Calculated properties

With HSE, we obtain for a neutral Sn vacancy (site 3 of 4) in CdSn7O8 in Pmm2 (32-atom cell) a density of states within about 0.4 eV of the Fermi energy of 0.103 states/eV per atom.
Calculations on a neutral Hf vacancy (site 6 of 8) in Hf8CN5 in Cm (28-atom cell) with GGA-PBEsol yield a density of states within about 0.4 eV of the Fermi energy of 0.397 states/eV per atom.